According to DFT-r2SCAN, NbRu2Ti(110) surface in Fm-3m (8.7 Å film) (remark: doubtful) has a N(E) within ~0.2 eV of E_F of 0.632 states/eV per atom.
According to DFT-PBE, MoTa2W2(010) surface in Fmm2 (6.8 Å film) (remark: doubtful: it includes the strain energy of another functional's geometry) has a γ_surf of 2.90 J/m^2.
At the PBE+D3(BJ) level, ordered Cd0.5Hg0.5I2 in P-4m2 shows a ΔE_f of -0.70 eV/atom.
At the DFT-PBEsol level, Zn substituting for Al in TiTaAlC in P-3m1 (1 in 8) shows a N(E) within ~0.4 eV of E_F of 0.346 states/eV per atom.